formula, symmetry, functional, result
CaAg8Bi3, P3m1, DFT-r2SCAN, elastic stiffness C11 103 GPa; elastic stiffness C12 55.0 GPa; elastic stiffness C13 58.1 GPa; elastic stiffness C33 105 GPa; elastic stiffness C44 11.0 GPa; elastic stiffness C14 -0.5 GPa
Fr2MoF6, I4/mmm, DFT-HSE06, calculated VBM–CBM gap 2.3 eV
CrNa2Se3, C2/m, DFT-r2SCAN, μ_Cr 2.78 μ_B
GeSi3Te4Y8, R-3m, r2SCAN+rVV10, 3p-projected electron count per Si site in the occupied bands 3.3; barycentre of the filled part of the Si 3p band referenced to the Fermi energy -1.29 eV; 5s-projected electron count per Te site in the occupied bands 1.7; barycentre of the filled part of the Te 5s band referenced to the Fermi energy -11.70 eV; 5p-projected electron count per Te site in the occupied bands 4.6; barycentre of the filled part of the Te 5p band referenced to the Fermi energy -3.34 eV